Calculated properties

[DFT-r2SCAN] lutetium fluoride LuF₃ (#221), neutral point defect Cuᵢ, periodic cell with 32 atoms: net spin magnetization integrated over the cell = 1 μ_B
[vdW-DF2] chalcopyrite CdGeAs₂, point defect Fe(Cd), 1 out of 8: net spin magnetization integrated over the cell = 3.922 μ_B, maximum local spin moment = 2.961 μ_B
[mBJ] LiF₂H (#194), neutral point defect V(H), periodic cell with 32 atoms: net spin magnetization integrated over the cell = 1 μ_B, maximum local spin moment = 0.499 μ_B
[DFT-r2SCAN] Sc3AlO6 (Cmc21), Cl substituting for O (site 2 of 4), 1 in 24: net spin magnetization integrated over the cell = 1 μ_B, maximum local spin moment = 0.133 μ_B